formula & space group & theory & magnetization M [μB/atom] \\
\hline
Ni4B3 & Pnma & DFT (PBEsol) & 0.00 \\
inverse spinel dizinc stannate & Imma & DFT (r2SCAN) & 0.00 \\